DFT results

Within LDA, the C_Si⁰ defect (site 3 of 4) in SnSi₄C₅ (R3m) (40-atom cell) is found to have a computed maximum gap around the Fermi energy of 0.738 eV and a computed electronic gap between occupied and empty levels of 0.738 eV. Within GFN1-xTB (tight binding), SiGe (Cm) is found to have a computed maximum gap around the Fermi energy of 0.313 eV and a computed electronic gap between occupied and empty levels of 0.313 eV. Experiment gives Si0.5Ge0.5 (alloy, amorphous) an optical gap of 1.45 eV (film, hydrogenated a-Si,Ge:H, about 50 at.% Ge, glow discharge, Tauc plot).